DFT results

| Formula | Space group | Case | Theory | Remark | Result |
|---|---|---|---|---|---|
| alpha-Al2O3 | R-3c, No. 167 | (Ga_Al–V_O) defect complex, charge +1, spin 1/2, about C1 symmetry, nucleus: O with 3 Al at 1.86 to 1.97 Å and 1 Ga at 1.90 Å, 1.9 Å from the atom with the most spin | DD-PBE0 on HSE06 geometries | this charge is never the stable one; the sign means little, as η is near 1 | ¹⁷O quadrupolar coupling constant C_Q 2.71 MHz |
| A-type La2O3 | - | (Si_La–O_i) defect complex, charge 0, spin 1/2, about C1 symmetry, nucleus: O with 1 Si at 1.66 Å and 3 La at 2.63 to 2.79 Å, 4.63 Å from the atom with the most spin | r²SCAN on HSE06 geometries | this charge is never the stable one | ¹⁷O quadrupolar coupling constant C_Q -3.05 MHz; spin-up minus spin-down electron count in the atom's Voronoi cell 0.022 electrons |
| polar orthorhombic HfO2 | Pca21, No. 29 | (Si_Hf–Zr_Hf) defect complex, charge -1, spin 1/2, about C1 symmetry, nucleus: O with 1 Si at 1.71 Å and 2 Hf at 2.11 to 2.23 Å, 1.71 Å from the atom with the most spin | r²SCAN on HSE06 geometries | the electron may be partly the host's own | ¹⁷O quadrupolar coupling constant C_Q 3.16 MHz; spin-up minus spin-down electron count in the atom's Voronoi cell 0.047 electrons |
| ZrHfO4 | Pc, No. 7 | W_Hf, polar orthorhombic phase, Hf and Zr in alternate (001) planes, charge -1, spin 3/2, about C1 symmetry, nucleus: O with 1 Hf at 2.03 Å and 2 Zr at 2.03 to 2.14 Å, 2.8 Å from the atom with the most spin | r²SCAN on HSE06 geometries | the sign means little, as η is near 1 | ¹⁷O quadrupolar coupling constant C_Q 0.83 MHz |
| hafnon (HfSiO4) | - | Mn_Hf, charge +2, spin 5/2, about Cs symmetry, nucleus: O with 1 Si at 1.72 Å and 1 Mn at 2.07 Å, 2.07 Å from the atom with the most spin | DD-PBE0 on HSE06 geometries | the sign means little, as η is near 1 | ¹⁷O quadrupolar coupling constant C_Q 3.87 MHz |
| ZrSiO4 | I41/amd, No. 141 | (N_O–N_O) defect complex, charge -1, spin 1/2, about C1 symmetry, nucleus: O with 1 Si at 1.63 Å and 2 Zr at 2.13 to 2.26 Å, 2.81 Å from the atom with the most spin | DD-PBE0 on HSE06 geometries | this charge is never the stable one; the sign means little, as η is near 1 | ¹⁷O quadrupolar coupling constant C_Q -2.68 MHz |
| monoclinic ZrO2 | P21/c, No. 14 | (F_O–Ga_Zr) defect complex, charge +1, spin 1/2, on the O site with 3 Zr at a mean 2.09 Å, about C1 symmetry, nucleus: O with 3 Zr at 2.04 to 2.19 Å, 2.8 Å from the atom with the most spin | PBEsol on HSE06 geometries | a lower, rearranged state exists; the sign means little, as η is near 1 | ¹⁷O quadrupolar coupling constant C_Q 0.88 MHz |
| rutile TiO2 | P42/mnm | Rh on Ti's site, charge +2, spin 3/2, about C2 symmetry, nucleus: O with 3 Ti at 1.94 to 1.99 Å, 3.44 Å from the atom with the most spin, mean of 2 alike | DD-PBE0 on HSE06 geometries | the ground state is unsure; the sign means little, as η is near 1 | ¹⁷O quadrupolar coupling constant C_Q -1.27 MHz |
| monoclinic Ga2O3 | - | Cd_Ga, charge +1, spin 1, on the Ga site with 6 O at a mean 2.00 Å, about Cs symmetry, nucleus: O with 3 Ga at 1.89 to 2.13 Å and 1 Cd at 2.13 Å, 2.99 Å from the atom with the most spin | r²SCAN on HSE06 geometries | the sign means little, as η is near 1 | ¹⁷O quadrupolar coupling constant C_Q 3.12 MHz |
| rutile GeO2 | - | (Ga_Ge–Si_Ge) defect complex, charge 0, spin 1/2, about Cs symmetry, nucleus: O with 1 Si at 1.83 Å and 2 Ge at 1.92 Å, 2.51 Å from the atom with the most spin, mean of 2 alike | r²SCAN on HSE06 geometries | - | ¹⁷O quadrupolar coupling constant C_Q 6.44 MHz; spin-up minus spin-down electron count in the atom's Voronoi cell 0.068 electrons |
| MgO | Fm-3m | F on O's site next to Sc on Mg's site, charge 0, spin 1, about Cs symmetry, nucleus: O with 5 Mg at 2.05 to 2.11 Å and 1 Sc at 2.26 Å, 2.26 Å from the atom with the most spin | r²SCAN on HSE06 geometries | the ground state is unsure | ¹⁷O quadrupolar coupling constant C_Q -0.38 MHz; spin-up minus spin-down electron count in the atom's Voronoi cell 0.033 electrons |